Task: estimate the RPBE result for O at the Σ9 (221)[1-10] symmetric tilt boundary in face-centred cubic Cu (1.3 solutes per nm² of boundary) (remark: the same calculation in r2SCAN missed its lab check).
Answer: segregation energy from its most stable site in bulk Cu (negative if bound) (most stable site) -0.76 eV